DFT results

Formula, Space group, Case, Method, Result
HfPtSe₂Te₂, "P-3m1, No. 164", -, HSEsol, electronic DOS in a window of about ±0.4 eV centered on the Fermi energy 0.117 states/eV per atom
ScVAu₄, "P4/mmm, No. 123", -, v2-sregTM, electronic DOS in a window of about ±0.4 eV centered on the Fermi energy 0.507 states/eV per atom; spin polarization P close to the Fermi level 35.19 %; maximum spin magnetic moment on a single atom 1.775 Bohr magnetons
Ba₂Ag₃Al₄Sn, "C222, No. 21", "point defect In_Al (site 3 of 3), substitution level 1/12", r2SCAN meta-GGA, electronic DOS in a window of about ±0.4 eV centered on the Fermi energy 0.489 states/eV per atom
Hf₆PdGa₂, "P-62m, No. 189", "neutral point defect Arᵢ, 27 atoms per supercell", HSE06 hybrid DFT, electronic DOS in a window of about ±0.4 eV centered on the Fermi energy 0.540 states/eV per atom
ScHf4N5, C2/m, "P substituting for N (site 1 of 3), 1 in 15", BEEF-vdW, electronic DOS in a window of about ±0.4 eV centered on the Fermi energy 0.287 states/eV per atom
Ba2GaAl, R3m, "Cd substituting for Ga, 1 in 7", GGA-PBEsol, electronic DOS in a window of about ±0.4 eV centered on the Fermi energy 0.982 states/eV per atom
LaY₅Al₄, "P4/mmm, No. 123", -, GGA-PBEsol, electronic DOS in a window of about ±0.4 eV centered on the Fermi energy 0.672 states/eV per atom
YSi₃, "I4/mmm, No. 139", -, r²SCAN+SOC, electronic DOS in a window of about ±0.4 eV centered on the Fermi energy 0.352 states/eV per atom